Crystal, Space group, Functional, Remark, ΔE vs. P63/mmc order [meV/atom]
MoTiN2, P-3m1, r2SCAN meta-GGA, doubtful: it includes the strain energy of another functional's geometry, -8.011